At the DFT (r2SCAN) level, scheelite-type LuO4V (space group #88) shows a me* of 2.25 m0.

According to vdW-DF-C09, Al2CuPSe2 (space group #22) (remark: doubtful) has a me* of 0.25 m0.

At the DFT (r2SCAN) level, Cu2MgS2Se2Si (space group #42) shows a me* of 0.23 m0.

According to DFT (PBEsol), HfO6Sr2Zr (space group #87) has a me* of 0.66 m0.

According to DFT (PBEsol), LaNiO6I (space group P312) has a me* of 0.92 m0.

At the rVV10 level, a two-dimensional structure of AsCuO2 (space group #2) (3 layers) shows a me* of 1.04 m0.

According to PBEsol+U+D3(BJ), Li5CuO4 (space group P-1) (remark: doubtful) has a me* of 1.34 m0.

At the DFT (r2SCAN) level, K5HBr4 (space group I4/mmm) shows a me* of 0.44 m0.

According to AM05, CaN2O4SrTa2 (space group #6) has a me* of 0.70 m0.

According to DFT (r2SCAN), AgCuIn2S3Te (space group #8) (remark: doubtful: the gap is so narrow that the bands may be inverted) has a me* of 0.07 m0.

At the SCAN level, BeHg2PbS4 (space group P-42m) shows a me* of 0.26 m0.

At the DFT (PBEsol) level, Al8C2O3S5 (space group #1) shows a me* of 0.30 m0.